Computed values

A Fe_C center in 4H-silicon carbide (4H, C k site, charge state +2, 2 unpaired electrons, off-site Fe, free-carrier scattering neglected, directionally averaged) was studied in r2SCAN + T-matrix and Boltzmann transport (remark: this method missed its lab check on dopants that give free carriers; the defect's scattering is probably a little low; leaves out scattering by the defect's spin or reorientation; may not be converged in the phonon mesh; rough, as it's largely extrapolated to long waves), where its lattice thermal conductivity at 300 K (1e21 defects/cm³) equals 65.2 W/(m K).